Simulation summary

[optB88-vdW//rev-vdW-DF2] surface reaction Al(CH3CH(CH2)CH3)2(acac)(ads) → Al(CH3CH(CH2)CH3)(acac)(ads) + CH3CH(CH2)CH3(ads) on Al/Ru-terminated RuAl(110), acac: acetylacetonate (remark: the same calculation in rev-vdW-DF2 missed its lab check): activation energy (Ea) relative to the adsorbed reactant state = 0.65 eV, Ea,app (from the gas-phase reactant) = -1.77 eV
[ωB97X-D3(BJ)] gas-phase oxidative-addition pathway from MoCl4 + Cl2 to MoCl6: atomic charge of Mo in the first reactant from Hirshfeld population analysis = 0.61 e, interatomic distance of the second reactant's Cl–Cl bond involved in the reaction = 1.98 Å, Mayer bond order for the Cl-Cl bond of the second reactant that undergoes reaction = 1.10, Hirshfeld atomic charge of Cl at the reaction center in reactant 2 = 0 e